Calculated properties

Formula; Space group; Functional; Closest Bi–Te contact distance [Å]; Closest La–Te contact distance [Å]; Closest K–Te contact distance [Å]
monoclinic BiLaK2Te4; P2/m; r²SCAN+rVV10; 3.17; 3.22; 3.49